[hybrid DFT (HSE06)] zinc-blende InP (F-43m), Bi on In's site, neutral (remark: from a small supercell, whose images affect the defect strongly): distance from Bi to P (the 4 nearest P) = 2.74 Å, stretching force constant between Bi and P (the 4 nearest P) = 4.8 eV/Å²